r²SCAN+rVV10//rev-vdW-DF2 gives BN(CH3)2* on Mo(111) (remark: the same calculation in rev-vdW-DF2 missed its lab check) a formation energy relative to BH3(g), NH3(g), CH4(g) and H2(g) of -0.86 eV. DD-PBE0 predicts that an interstitial N2 molecule in amorphous InGaZnO4 of low density (4.75 g/cm³) (at a site beside a void where it rests at charge 0 as an N2 molecule, with N bonded to no metal, and N bonded to no metal, Fermi level at the conduction band minimum, against N2 gas) (remark: a learned potential made the glass; not checked against measurements; without dispersion; one site in one model) has a ΔE_f (charge 0) of -0.04 eV.